Computed values

[DFT (LDA)] SrAg₂Te₂ (strontium silver telluride) in I4/mmm, tetragonal (remark: without LO-TO splitting): highest zone-center phonon = 142 cm-1
[SevenNet-l3i5 (machine-learned potential)] CaMg₂Cu₂ intermetallic in C2/m, monoclinic (remark: without LO-TO splitting): highest zone-center phonon = 236 cm-1
[DFT-PBEsol] TlHClBr in Cm, monoclinic (remark: without LO-TO splitting): highest zone-center phonon = 1573 cm-1
[PET-OMat-S (machine-learned potential)] ScAuAg in I4mm (remark: without LO-TO splitting): highest zone-center phonon = 211 cm-1
[DFT-PBEsol] Ti₄CrN₅ (titanium chromium nitride) in I4/mmm, tetragonal (remark: not the ground state; without LO-TO splitting): highest zone-center phonon = 615 cm-1
[DFT-PBEsol] Ti₂RuNi₂Al₅ intermetallic in P4/mmm, tetragonal (remark: without LO-TO splitting): highest zone-center phonon = 362 cm-1
[PET-MAD-S 1.6 (machine-learned potential)] AuCuSnBi intermetallic in P3m1, trigonal (remark: without LO-TO splitting): highest zone-center phonon = 183 cm-1
[DFT-PBEsol] AuSn2Sb in R-3m (remark: without LO-TO splitting): highest zone-center phonon = 121 cm-1
[DFT-PBEsol] YAlN₂ (yttrium aluminum nitride) in Pna2₁, orthorhombic (remark: without LO-TO splitting): highest zone-center phonon = 729 cm-1
[SevenNet-l3i5 (machine-learned potential)] Y₅PtS₄ (yttrium platinum sulfide) in I4/mmm, tetragonal (remark: without LO-TO splitting): highest zone-center phonon = 292 cm-1
[MACE-MPA-0+D3(BJ) (machine-learned potential)] Al₂NP in Cm, monoclinic (remark: without LO-TO splitting): highest zone-center phonon = 609 cm-1
[DFT-PBEsol] Zn₃HgSTe₃ in P3m1, trigonal (remark: without LO-TO splitting): highest zone-center phonon = 303 cm-1
[PET-OMAD-S (machine-learned potential)] MgRh2Al in P4/mmm (remark: without LO-TO splitting): highest zone-center phonon = 357 cm-1
[DFT-PBEsol] MnFeSi (manganese iron silicide) in P6̄2m, hexagonal (remark: without LO-TO splitting): highest zone-center phonon = 463 cm-1
[DFT-r2SCAN] LaCr2P2 in I4/mmm (remark: doubtful; without LO-TO splitting): highest zone-center phonon = 378 cm-1
[SevenNet-l3i5 (machine-learned potential)] HfTi₂CrC₄ (hafnium titanium chromium carbide) in C2/m, monoclinic (remark: without LO-TO splitting): highest zone-center phonon = 738 cm-1
[SevenNet-0 (machine-learned potential)] Cr₂La₂CSi₂ in I4/mmm, tetragonal (remark: without LO-TO splitting): highest zone-center phonon = 360 cm-1
[MACE-MPA-0 (machine-learned potential)] ScMo₅ intermetallic in Cmmm, orthorhombic (remark: without LO-TO splitting): highest zone-center phonon = 276 cm-1
[PET-OMAD-S (machine-learned potential)] Mg₃Y₃CuSi₂ (magnesium yttrium copper silicide) in P6̄2m, hexagonal (remark: without LO-TO splitting): highest zone-center phonon = 295 cm-1
[DFT-PBEsol] V2Fe in P-3m1 (remark: without LO-TO splitting): highest zone-center phonon = 317 cm-1
[DFT-PBEsol] Pd₅Zn₆ intermetallic in C2/m, monoclinic (remark: doubtful: it relaxed to a cell whose proportions differ from the given one's by over 8%; without LO-TO splitting): highest zone-center phonon = 237 cm-1
[DFT-PBEsol] Na₃BrI₂ in I4/mmm, tetragonal (remark: without LO-TO splitting): highest zone-center phonon = 162 cm-1
[MACE-MPA-0 (machine-learned potential)] SrCaPtAl intermetallic in R3m, rhombohedral (remark: without LO-TO splitting): highest zone-center phonon = 282 cm-1
[DFT-PBEsol] AuGaSe2 in Pna21 (remark: without LO-TO splitting): highest zone-center phonon = 258 cm-1